Simulation summary

| Compound | Symmetry | System | Theory | Remark | Result |
|---|---|---|---|---|---|
| Au-In compound Au4In | I4/m | - | r²SCAN+SOC | - | D(E) averaged from about 0.2 eV below to about 0.2 eV above EF 0.289 states/eV per atom |
| ordered CdS0.2Se0.2Te0.6 | R3m | ordered, space group R3m, 29% unlike pairs | DFT (PBEsol) | doubtful: the gap is so narrow that the bands may be crossed or inverted | calculated Eg 0.11 eV |